bixbyite indium oxide, Zn at the In position, charge +1, spin 1, on the In site with 6 O at a mean 2.19 Å, about C2 symmetry, nucleus: In with 6 O at 2.11 to 2.25 Å, 4.36 Å from the atom with the most spin, mean of 2 alike / HSE06 (remark: a lower, rearranged state exists; the isotropic part lacks core polarization) / smallest-magnitude principal value of the ¹¹⁵In hyperfine tensor: -12.8 MHz / ¹¹⁵In A-tensor principal component (middle in magnitude): -13.9 MHz / ¹¹⁵In HFC tensor principal value of greatest magnitude: -14.1 MHz